formula & case & method & Born effective charge Z* of Sr (average) [e] & Born effective charge Z* of Zr (average) [e] & Born effective charge Z* of O (average) [e] \\
\hline
Sr-doped monoclinic ZrO2 (P21/c) with 3.12% of cation sites doped, charge-compensating O vacancies on 1.56% of O sites and uncompensated O vacancies on a further 3.12% & no applied stress, one SQS realization with cell contents Zr31SrO61 & r²SCAN+rVV10 & 2.56 & 5.16 & -2.67 \\